First-principles data

cubic gallium mononitride, (110) facet by r2SCAN => IP 5.92 eV; vs experiment: GaN (P63mc): ionisation energy 7.5 eV (p-type; sum of electron affinity and band gap)
Ti3SiN (Cmcm) by r2SCAN => enthalpy of formation -1.29 eV/atom
Ge3 S1 Se2 (#156) by r2SCAN+rVV10 => mass density 5.11 g cm⁻³, energy relative to competing phases 73 meV atom⁻¹, E_coh 3.63 eV/atom
Sr2RuH6 (Fm-3m) by r2SCAN => shear modulus 35 GPa, tensile modulus 85 GPa
SiSe (Cmc21) by r2SCAN+rVV10 => enthalpy of formation -0.33 eV/atom
Cu2 Sc1 Si2 (#139) by r2SCAN => total magnetic moment per atom 0.00 μ_B/atom
ordered Cd0.5Zn0.5Te (#122), (102) facet by r2SCAN+rVV10 => surface formation energy 0.40 J m⁻²
N6 Sc1 Y5 (#12) by HSE06 => calculated smallest direct gap 1.56 eV